Computed values

MgCdGe2As4 [I-4]
functional: HSE06 with spin–orbit coupling
undoped carriers of each sign (600 K): 1.6e+14 per cm³
undoped carriers of each sign (900 K): 1.4e+16 per cm³

Hg2 Se4 Sn1 [I-4, No. 82], conduction-band electrons
functional: r2SCAN with spin–orbit coupling
remark: The undoped crystal's own electrons and holes change the coefficient by 10 μV/K or more up to 10¹⁸ per cm³ at 900 K, and the second set's often at heavier doping and lower temperature too. Those values hang on the gap, and on giving electrons and holes the same relaxation time. r2SCAN usually makes a gap too narrow. HSE06 gives these bands a gap of 0.91 eV
Seebeck coefficient at 900 K (doping 1e+18 per cm³): -252 μV/K
Seebeck coefficient at 900 K (doping 1e+19 per cm³): -164 μV/K